Computed values

When a neutral Cu vacancy in CuH (space group P63mc) (48-atom cell) is calculated with DFT-PBEsol, the mean radial shift ⟨Δr⟩ of the defect's first neighbours (negative if inward) is -0.110 Å and the maximum displacement of a host atom from its unrelaxed position is 0.346 Å.
We ran DFT-PBE on the (010) surface of La2OS2 (space group Pnma) (8.2 Å film) and found that its computed minimum vertical band gap is 2.319 eV.